Calculated properties

Crystal, Symmetry, Case, Method, Result
ordered Ge₀.₅Si₀.₅O₂, "Cmmm, #65", "+3% biaxial strain in the (001) plane, other dimensions held", DFT (PBEsol), "energy relative to the unstrained cell 22.22 meV/atom; mean in-plane stress, positive in tension 13.00 GPa"
In₆AlPAs₆, "Cm, #8", "+2% biaxial strain in the (010) plane, other dimensions held", SevenNet-0+D3(BJ) (machine-learned potential), "energy relative to the unstrained cell 7.712 meV/atom; mean in-plane stress, positive in tension 2.166 GPa"
zinc-blende GaAs, F-43m, +1% uniaxial strain along [111], bond-order (force field), "energy relative to the unstrained cell 0.836 meV/atom; uniaxial stress, positive in tension 1.182 GPa"
ordered Ge₀.₁₂₅Si₀.₈₇₅, "R3m, #160", "-2.25% biaxial strain in the (0001) plane, other dimensions held", Tersoff (force field), "energy relative to the unstrained cell 15.86 meV/atom; mean in-plane stress, positive in tension -5.818 GPa"